| compound | case | method | remark | CTL (0/-1) referenced to the VBM of single-layer MoS₂ [eV] | CTL (-1/-2) referenced to the VBM of single-layer MoS₂ [eV] |
|---|---|---|---|---|---|
| Cl on S's site with added H near the interface of amorphous HfO2 on monolayer MoS2 | 1.3 Å into the monolayer MoS2 from interface 1 | HSE06+D3(BJ) | one site in one model; one charge is only metastable; this method missed its lab check | 2.33 | 2.49 |